DFT results

r2SCAN+rVV10 run on SiTeS4 (space group No. 1) finished: volume = 28 Å³ per atom
r2SCAN+rVV10 run on CoBTe3 (space group No. 148) finished: volume = 21 Å³ per atom